First-principles data

Formula, Symmetry, Case, Functional, Heat of solution of selenium on the nitrogen sublattice [eV], Heat of solution of selenium on the nitrogen sublattice at the solubility limit [eV], Relaxation volume of Se on the N site [Å³]
tantalum nitride (TaN), "P-62m, hexagonal", selenium dissolved at low concentration, r²SCAN, 4.22, 5.44, 15.3
Ti7TaN8 (titanium tantalum nitride), "Fm-3m, cubic", selenium dissolved at low concentration, r²SCAN, 2.56, 3.88, 14.6
YMoN2 (yttrium molybdenum nitride), "Pnma, orthorhombic", selenium dissolved at low concentration, r²SCAN, 1.82, 3.68, 15.5